{"formula": "(101)-oriented α-cristobalite SiO2 with a single-silanol surface concentration of 4.9 × 10¹⁴ cm⁻²", "case": "C atom (in a molecule with no bond to the surface; bonded to 2 O and C) of intact adsorbed acetic acid, at a coverage of 0.61/nm²", "xc": "r2SCAN on r2SCAN+rVV10 geometries", "Q_Bader of C (ground state) [e]": 1.61}
{"formula": "Ru(0001) with one hcp-bound O atom per four top-layer Ru atoms (2×2 periodicity)", "case": "C atom (in C6H6Mo; bonded to H, 2 C and Mo; one of 6 alike) of reacted Mo(C6H6)2 (split into C6H6Mo (on O and Ru) and C6H6 (with no bond to the surface)), at a coverage of 0.99/nm²", "xc": "r2SCAN on r2SCAN+rVV10 geometries", "remark": "other products may be lower", "Q_Bader of C (ground state) [e]": -0.10, "QTAIM charge of C in the presence of the core hole, including the hole's charge [e]": -1.30, "screening electrons gained by the adsorbate with the core hole (Bader count, which overstates charge transfer)": 0.87, "range of initial-state C 1s core-level shifts among like atoms (max − min) [eV]": 0.18}
{"formula": "hydroxylated m-HfO2(-111) with terminal and bridging OH coverages of 2.3 and 2.3 nm⁻²", "case": "C atom (in C8H20HfN2; bonded to 2 H, N and C; one of 4 alike) of the adsorbed product of the step O-H* + O-Hf(NEt2)3* → (O)2Hf(NEt2)2* + HNEt2 (earlier: Hf(NEt2)4 binds at O-H and loses NEt2 as HNEt2), at a coverage of 0.76/nm²", "xc": "r2SCAN on r2SCAN+rVV10 geometries", "remark": "the product may have lower forms", "Q_Bader of C (ground state) [e]": 0.26, "QTAIM charge of C in the presence of the core hole, including the hole's charge [e]": -0.76, "screening electrons gained by the adsorbate with the core hole (Bader count, which overstates charge transfer)": 0.16, "range of initial-state C 1s core-level shifts among like atoms (max − min) [eV]": 0.38}